Calculated properties

Formula; Symmetry; System; Functional; Remark; Result
tetragonal SrTiO3; I4/mcm; Ru on Ti's site, charge 0, spin 1, about C1 symmetry, nucleus: Ru with 6 O at 1.90 to 2.01 Å, part of the defect and with the most spin; r2SCAN on HSE06 geometries; "not checked against measurements; some of the distortion may be the host's own"; quadrupole coupling eQVzz/h of ¹⁰¹Ru 92.7 MHz
amorphous In-Zn mixed oxide with a molar In-to-Zn ratio of 1:1; -; "Zn atom (bonded to 4 O; 3.45 Å from the defect) at an O vacancy holding one H (charge +1; as H on metal; the missing O was bonded to 1 In and 2 Zn; nearest metals Zn at 1.7 Å, Zn at 1.9 Å, In at 2.2 Å, Zn at 3.3 Å and Zn at 3.5 Å)"; LAK on r2SCAN geometries; "such values missed their lab check; a learned potential made the glass"; quadrupole coupling C_Q of ⁶⁷Zn 26.4 MHz
beta-Ga2O3; C2/m; Li_Ga-H_i associate, charge +1, spin 1, on the Ga site with 4 O at a mean 1.84 Å, about Cs symmetry, nucleus: H with 1 O at 0.97 Å, part of the defect, 3.39 Å from the atom with the most spin; r2SCAN on HSE06 geometries; -; "isotropic ¹H hyperfine coupling a -0.37 MHz; axial ¹H hyperfine coupling b (A∥ = a + 2b) 1.03 MHz; net spin on the atom (in its Voronoi cell) 0.000 electrons"
zinc-blende GeSi; -; Ga_Si-Ga_Si associate, an ordered alloy, charge -1, spin 1/2, about C2v symmetry, nucleus: Si with 4 Ge at 2.39 to 2.41 Å, 6.1 Å from the atom with the most spin, mean of 4 alike; PBEsol on HSE06 geometries; "the cell is far too small for this state; the isotropic part lacks core polarization"; "isotropic ²⁹Si hyperfine coupling a -1.33 MHz; axial ²⁹Si hyperfine coupling b (A∥ = a + 2b) -1.37 MHz"
cubic O3Y2; -; V_O-V_Y associate, charge -2, spin 1/2, on the Y site with 6 O at a mean 2.28 Å, about C1 symmetry, nucleus: O with 4 Y at 2.25 to 2.30 Å, 6.26 Å from the atom with the most spin; hybrid DFT (HSE06); -; "isotropic ¹⁷O hyperfine coupling a -9.89 MHz; axial ¹⁷O hyperfine coupling b (A∥ = a + 2b) -1.61 MHz; quadrupole coupling eQVzz/h of ¹⁷O -0.80 MHz; field-gradient asymmetry η 0.81; net spin on the atom (in its Voronoi cell) 0.011 electrons; net s spin on the atom (in its PAW sphere) 0.001 electrons"
short-circuited metal-insulator-metal stack (metal: Pt(111), insulator: wurtzite AlN(0001)); -; 8 cation planes thick, fcc Pt strained to fit the film, abrupt single-domain model, with 1/3 N removed for each outermost cation at its top interface, polarized toward the top interface; HSE06 band edges on the r2SCAN+rVV10 line-up; "this method missed its lab check; an electrode reconstructed"; "electron barrier (interface that the polarization points away from) 3.50 eV; electron barrier (interface that the polarization points toward) 1.50 eV; hole barrier (interface that the polarization points away from) 2.11 eV; hole barrier (interface that the polarization points toward) 4.11 eV"
tetragonal (P42/nmc) phase of HfO2 doped with La on 6.25% of cation sites, with 1.56% of the O sites vacant for charge compensation; -; epitaxial constraint: polar phase (111), biaxial strain +2%, orientation of lowest energy for this phase, 1 SQS, Hf30La2O63; HSE06 on r2SCAN+rVV10 geometries; "the same calculation in r2SCAN+rVV10 missed its lab check; the tetragonal cell is distorted, and is tetragonal only on average"; energy relative to the polar Pca21 film 11.3 meV per formula unit
fluorinated bixbyite In2O3(111), with 3.4 bridging F per nm²; -; "surface In atom (bonded to 4 O, and to 2 F of the adsorbate; 1.1 Å below the adsorbate-free surface's top heavy atom; one of 2 alike) beside reacted MoF6 (split into F5MoO (with O from the slab, on In) and F (on In)), coverage 0.56 per nm²"; r2SCAN+rVV10; other products may be lower; "shortest bond length In-O 2.11 Å; longest bond length In-O 2.33 Å; shortest bond length In-F (to the adsorbate) 2.12 Å; longest bond length In-F (to the adsorbate) 2.30 Å"
the reaction CHCHNH2* → CHCHNH* + H* on Al-terminated NiAl(100); -; -; optB88-vdW//rev-vdW-DF2; not checked against measurements; reaction energy (each species adsorbed separately) -0.45 eV
Cl-terminated Si(100)-(2×1) (one Cl per dimer atom); -; one impact of a neutral 75 eV Ar atom, incidence normal to the surface, impact site 0.1 Å from the uppermost Si atom, passing 0.75 Å from Cl sitting 1.9 Å above the top and 0.10 Å from Si sitting at the top, target at 0 K, depths relative to the host's topmost atom, positive down; r2SCAN molecular dynamics; one trajectory, not a mean; "gain in potential energy (at 434 fs) 27.69 eV; gain in potential energy (at 518 fs) 25.36 eV"
amorphous 4:1:1 indium-gallium-zinc oxide; -; "O atom (bonded to 4 In; 2.75 Å from the defect) at an O vacancy holding two H (charge 0; as two H on metals; the missing O was bonded to 3 In and 1 Zn; nearest metals In at 2.2 Å, Zn at 2.2 Å, In at 2.3 Å, In at 2.5 Å and Ga at 3.2 Å)"; HSE06 on r2SCAN geometries; "such values missed their lab check; a learned potential made the glass"; quadrupole coupling C_Q of ¹⁷O 3.08 MHz
antipolar orthorhombic (Pbca) ZrO2 with La on 6.25% of cation sites, compensating vacancies on 1.56% and uncompensated vacancies on 3.12% of O sites; -; 0 GPa, Zr30La2O61 quasirandom supercell, single configuration; r2SCAN+rVV10; not checked against measurements; energy relative to the polar Pca21 phase -10.7 meV per formula unit
wurtzite GaN; P63mc; P on N's site next to S on N's site, charge +1, atom: S with 4 Ga at 2.23 to 2.27 Å, part of the defect; PBEsol ΔSCF on r2SCAN geometries; such values missed their lab check, which had only other elements; core-level S 2p binding-energy shift (relative to S on N's site at charge +1) -0.04 eV
surface reaction CH3C(CH)N_ads → CH2C(CH)N_ads + H_ads on CoSi2(110), Co/Si termination; -; -; optB88-vdW//rev-vdW-DF2; the same calculation in rev-vdW-DF2 missed its lab check; activation barrier from the adsorbed reactant 1.01 eV
Al(CH3)2F* → Al(CH3)F* + CH3* on Al-terminated Ni2Al3(10-11); -; -; rev-vdW-DF2; this method missed its lab check; "activation barrier from the adsorbed reactant 0.23 eV; energy of the transition state relative to the gas-phase reactant -1.47 eV"
wurtzite AlN; P63mc; Re on Al's site, neutral; PBEsol (partly with r2SCAN force constants) + T-matrix; not checked against measurements; lowest resonant phonon-scattering frequency (sharp or broad, from the scattering phase shifts) 3.4 THz
zinc-blende AsGa; F-43m; Ir_Ga, net spin moment: 0 μB for charge +2, 1 μB for charge +1; DFT (r2SCAN); -; "mass-weighted displacement ΔQ between the charge states (+2/+1) 2.29 amu^½ Å; largest displacement of an atom between the charge states (+2/+1) 0.10 Å"
amorphous 1:4:1 indium-gallium-zinc oxide; -; "Ga atom (neighbours O at 1.80, 1.84, 1.88 and 1.90 Å; nearest metal Ga at 2.87 Å; 1.88 Å from the defect) at an O vacancy (charge +2; the missing O was bonded to 2 Ga and 1 Zn; nearest metals Ga at 1.9 Å, Zn at 2.1 Å, Ga at 2.6 Å, Ga at 3.4 Å and Ga at 3.4 Å)"; HSE06 ΔSCF on r2SCAN geometries; "not checked against measurements; a learned potential made the glass; includes a lasting rearrangement of the glass; without the cell's charged background, about 0.2 eV higher per unit of positive charge"; core-level Ga 2p binding-energy shift (relative to its element's mean in the defect-free film) 0.40 eV
reduced-density amorphous InGaZnO4 (ρ = 4.75 g cm⁻³); -; "O atom (bonded to 1 In, 1 Ga and 1 Zn; 3.79 Å from the defect) at an O vacancy with one H 4.1 Å away (charge +1; as H on metal; the missing O was bonded to 2 Ga and 1 Zn; the metals nearest to the vacant site are Zn at 2.0 Å, Ga at 2.5 Å, Ga at 3.3 Å, In at 3.6 Å and In at 3.7 Å)"; DFT (r2SCAN); "such values missed their lab check; a learned potential made the glass; includes a lasting rearrangement of the glass"; "quadrupole coupling C_Q of ¹⁷O 3.67 MHz; field-gradient asymmetry η 0.53"
a free-standing (10-10) film of 6 cation layers cut from wurtzite (P63mc) AlN; -; 3×2 cell, bare, doped with 1 Y for Al per 92 Å² cell, dopants in the second cation layer; r2SCAN+rVV10; not checked against measurements; "mean effective coordination number of Y 4.0; mean bond length of Y 2.200 Å; mean Bader charge of Y 1.96 e; mean change in the bond vectors far from the dopants 0.00 Å"
BN; F-43m; Mg_B-Si_B associate, charge 0, atom: Mg with 4 N at 1.80 to 1.85 Å, part of the defect; PBEsol ΔSCF on r2SCAN geometries; "such values missed their lab check, which had only other elements; the frozen core may make Mg's shifts 10 to 20% too large"; core-level Mg 2p binding-energy shift (relative to Mg on B's site at charge -1) 0.82 eV
polar orthorhombic (Pca21) Hf0.5Zr0.5O2 with Sc on 12.5% of the cation sites and Mo on 6.25% of the cation sites; -; stress-free, one quasi-random Hf13Zr13Sc4Mo2O64 cell, uniform polarization reversal with the polar and spacer layers swapping roles; r2SCAN+rVV10; not checked against measurements; "energy of the reversed state relative to the start, with the dopants left in place 0.4 meV per formula unit; spontaneous polarization (half the charge switched along c) 48.3 μC/cm²"
Ag3Sn; Pmmn; D0a structure, axes b < c < a, in tension along [001], other stresses relaxed; DFT (r2SCAN); past the first instability in r2SCAN; "volume change (at 17.5% tensile strain) 6.1 %; volume change (at 20% tensile strain) 6.9 %; volume change (at 22.5% tensile strain) 7.7 %; volume change (at 25% tensile strain) 8.4 %; volume change (at 27.5% tensile strain) 9.0 %"
gaseous CrO2Br; -; name: bromodioxochromium; binary-encounter-Bethe (BEB) theory on Hartree-Fock orbitals with an ωB97M-V threshold; "not checked against measurements; its ionization threshold is unsure"; total electron-impact ionization cross section at 12 eV 0.174 Å²